Calculated properties

Ag2CdGeS3Te (Cm, monoclinic) by DFT (r2SCAN) → E_f -0.36 eV atom⁻¹
Pb3Sn2Se5 (I4/mmm) by DFT (r2SCAN) → E_f -0.57 eV atom⁻¹